At the DFT-PBEsol level, CuAl2-type Zr2Rh (crystal structure from r2SCAN) (remark: the lattice has imaginary phonons at 295 K in one or more functionals) shows a product ρλ of resistivity and mean free path (constant mean free path, along a) of 10.5 ×10⁻¹⁶ Ω m², a product ρλ of resistivity and mean free path (constant mean free path, along c) of 11.5 ×10⁻¹⁶ Ω m² and a product ρλ of resistivity and mean free path (constant mean free path, from the conductivity's mean over directions) of 10.8 ×10⁻¹⁶ Ω m².
According to HSE06 on r2SCAN geometries, an In atom (bonded to 4 O; to 5 O without the defect; 2.32 Å from the defect) at an O vacancy (charge +2; the missing O was bonded to 1 In, 1 Ga and 1 Zn; nearest metals In at 2.3 Å, Zn at 2.4 Å, Ga at 2.7 Å, Zn at 2.9 Å and Zn at 3.5 Å) in amorphous InGaZnO4 of low density (4.75 g/cm³) (remark: such values missed their lab check, which had only other elements; a learned potential made the glass; includes a lasting rearrangement of the glass) has a quadrupole coupling C_Q of ¹¹⁵In of 641 MHz.
At the rev-vdW-DF2 level, a 5-layer stack of WS2 in AbA BcB CaC BcB CaC stacking (stacking written from the bottom layer up, anion sites capitalized) (remark: not checked against measurements) shows a valence band maximum relative to the vacuum above of -5.390 eV and a conduction band minimum relative to the vacuum above of -4.313 eV.
According to ωB97M-V//ωB97X-D3(BJ), the gas-phase dissociation TiCl3(StBu)⁺ → TiCl3 + StBu⁺ (rearranged) (remark: not checked against measurements; the ion is at best metastable) has a dissociation energy at 0 K of -0.16 eV.
At the ωB97M-V//ωB97X-D3(BJ) level, the gas-phase dissociation of the loosely bound SiF3(NH3)⁻ complex into SiF3⁻ and NH3 (remark: not checked against measurements) shows a dissociation energy at 0 K of 0.28 eV.
At the HSE06 (partly with r2SCAN force constants) + T-matrix and Boltzmann transport level, Sn on Al's site in zinc-blende AlP (space group F-43m) (charge +1, no free-carrier scattering, 1e20 defects/cm³) (remark: the same calculation in r2SCAN missed its lab check on dopants that give free carriers; the defect's scattering is probably a little low) shows a lattice thermal conductivity at 300 K (with only the defect's force-constant change) of 97.5 W/(m K).
At the PBE0-D3(BJ)//ωB97X-D3(BJ) level, the gas-phase dissociative ionization e⁻ + HfCl3(NEtMe) → HfCl3⁺ + NEtMe + 2 e⁻ (remark: not checked against measurements) shows a thermochemical threshold energy at 0 K of 11.86 eV.
At the DFT-PBEsol level, the band of the bend of OH bonded to two Al and Hf (mixed with the skeletal bend at CH bonded to two C; the 3rd highest in wavenumber of 3 such; 3 modes per cell) at the reacting site after the step O-H* + Hf(MeCp)2Me(OMe) → O-Hf(MeCp)2(OMe)* + CH4 on hydroxylated α-Al2O3(0001) with a bridging OH density of 15.3 nm⁻² (cell covering 1.4 square nanometres) (remark: not checked against measurements; the product may have lower forms; rough, from few k-points) shows an infrared intensity (per cell, summed over both in-plane directions) of 340 km/mol.
At the RPBE on rescaled r2SCAN geometries level, tetragonal molybdenum silicide (MoSi2) (space group I4/mmm) shows a bulk density of states at the Fermi level of 0.0802 states/(eV atom).
At the optB88-vdW//rev-vdW-DF2 level, SiOCH3_ad → CH3O_ad + Si_ad on Si-terminated NbSi2 (10-12) (remark: the same calculation in rev-vdW-DF2 missed its lab check) shows an activation barrier from the adsorbed reactant of 0.86 eV.
At the HSE06-D3(BJ)//r2SCAN+rVV10 with a ωB97M-V cluster correction level, the reaction O-SiH2(NHtBu)* + H → O-SiH2* + tBuNH2 (ligand's removal by a hydrogen atom; following O-H* + SiH2(NHtBu)2 → O-SiH2(NHtBu)* + tBuNH2; the grafted Si is bonded to one O of the surface) on hydroxylated α-cristobalite SiO2(101) with 4.9 single silanols per nm² (cell cross-section 1.63 nm² parallel to the surface) (remark: not checked against measurements) shows an adsorption energy before reaction (negative if bound) of 0.03 eV and a reaction energy (from the separated reactants to the separated products) of 0.66 eV.
At the PBE0-D3(BJ)//ωB97X-D3(BJ) level, the gas-phase dissociative ionization e⁻ + GeCl4(NMe3) → GeCl3(NMe3) + Cl⁺ + 2 e⁻ (remark: not checked against measurements) shows a thermochemical threshold energy at 0 K of 16.13 eV.
According to B2GP-PLYP-D3(BJ)//ωB97X-D3(BJ), the gas-phase dissociative ionization e⁻ + MoCl2(OMe) → MoCl2⁺ + OCH3 + 2 e⁻ (remark: not checked against measurements) has a thermochemical threshold energy at 0 K of 12.53 eV.
According to RPBE + defect scattering theory, a Zn(Si) center in cubic cobalt silicide (CoSi) (space group P2_13) (remark: not checked against measurements; only the initial slope, as a whole at.% may add far less; may not be converged with the cell's size) has a residual resistivity in the dilute limit of 171 μΩ cm per at.%.
At the DD-PBE0 on r2SCAN+rVV10 geometries level, a rutile (110) TiO2/SnO2 SL (1/1 cation-plane sequence, zero-stress Pm cell) (remark: not checked against measurements) shows a calculated band gap of 3.77 eV.
According to r2SCAN+rVV10, isolated Rh atom on free-standing monolayer 1H-MoS2 stretched biaxially by 4%, with two closest-spaced S vacancies on opposite faces (at the site of strongest binding) has a distance from the sheet's mid-plane of 0.74 Å, a Bader charge of Rh of -0.57 e, a Hirshfeld moment of Rh of 0.07 μB, a net spin moment of 1 μB and a shortest Rh-Mo distance of 2.36 Å.